r2SCAN molecular dynamics gives the recoil ejection of GeCl from the surface of Cl-modified Ge(100) (3.1 Cl atoms/nm² added to the clean p(2×2) buckled-dimer surface) (kick along the outward normal to the group GeCl as a whole, which has 3 Ge-Ge bonds to the surface and whose Ge lies 2.03 Å below the highest atom, 1.28 nm² cell at 0 K, one trajectory after a recoil of 6.1 eV) a kinetic energy of the GeCl centre-of-mass motion normal to the surface after 16.24 fs of 5.34 eV, a kinetic energy of the GeCl centre-of-mass motion normal to the surface after 33.82 fs of 3.76 eV, a kinetic energy of the GeCl centre-of-mass motion normal to the surface after 57.56 fs of 2.48 eV, a kinetic energy of the GeCl centre-of-mass motion normal to the surface after 82.61 fs of 1.88 eV, a kinetic energy of the GeCl centre-of-mass motion normal to the surface after 109.41 fs of 1.43 eV and a kinetic energy of the GeCl centre-of-mass motion normal to the surface after 145.13 fs of 0.98 eV.